DFT results

formula & space group & theory & formation energy [eV/atom] \\
\hline
SnSiO₄ & F222 & GGA-PBE & -2.02 \\